Calculated properties

According to PW6B95-D3(BJ)//ωB97X-D3(BJ), the pre-reaction complex of the gas-phase protolysis BBr3 + CH3CH(CH3)OH → BBr2OCH(CH3)2 + HBr (spin singlet) (remark: not checked against measurements) has an enthalpy at 298 K relative to the separated reactants of -61.5 kJ/mol.